Computed values

| formula | space group | system | theory | remark | result |
|---|---|---|---|---|---|
| FeY | P63/mmc | - | rev-vdW-DF2+SOC | - | density of states within about 0.2 eV of the Fermi level 1.117 states/eV per atom |
| AgKCl3 | R-3c | -0.8% biaxial strain in the (0001) plane | r2SCAN | - | density of states within about 0.2 eV of the Fermi level 0.263 states/eV per atom; energy relative to the unstrained cell 0.619 meV/atom; mean in-plane stress, positive in tension -0.419 GPa |
| Zr2AuAl3 | R-3m | - | vdW-DF-cx | - | density of states within about 0.2 eV of the Fermi level 0.729 states/eV per atom |
| BiYTl2S4 | P2/m | on the lattice of K2YBiS4 | PBEsol | - | elastic Debye temperature 221.5 K |
| NbTaPtTe6 | Cm | - | HSE12s | - | density of states within about 0.2 eV of the Fermi level 0.205 states/eV per atom |
| chalcopyrite-type CuPN2 | - | +0.8% biaxial strain in the (100) plane | GW (G0W0 from HSE06) | - | calculated smallest direct gap 3.734 eV |
| Co8InSiAl6 | Fmmm | - | r2SCAN | doubtful: it includes the strain energy of another functional's geometry | formation energy -0.41 eV/atom |
| LuKTe4 | P4/nbm | - | PET-OMat-S (machine-learned potential) | - | volume 34.2 Å³/atom |
| PdPtCo2 | P4/nmm | - | HSE06 | - | net magnetic moment 1.18 μB/atom |
| Zn4PbS3Se2 | I4mm | - | PET-OMAD-S (machine-learned potential) | - | formation energy -0.45 eV/atom |
| Hf3TaMn4 | P4/mmm | - | MACE-MPA-0 (machine-learned potential) | - | bulk modulus 160 GPa |
| Ti2TaSiC4 | P3m1 | -1.5% biaxial strain in the (10-10) plane | PBEsol | - | density of states within about 0.2 eV of the Fermi level 0.279 states/eV per atom; energy relative to the unstrained cell 5.476 meV/atom; mean in-plane stress, positive in tension -4.728 GPa |
| B7NAs6 | I-4m2 | - | r2SCAN | - | mean electron effective mass 0.32 m_e |
| Pb2Zn2SSe2Te | Amm2 | - | r2SCAN | - | volume 30.1 Å³/atom |
| K2CP2 | I4/mmm | - | v2-sregTM | - | hole mass (harmonic mean over directions) 0.930 m_e |
| Pu2C3-type yttrium sesquicarbide | - | at 16 GPa | PBEsol+SOC | - | density of states within about 0.4 eV of the Fermi level 0.347 states/eV per atom |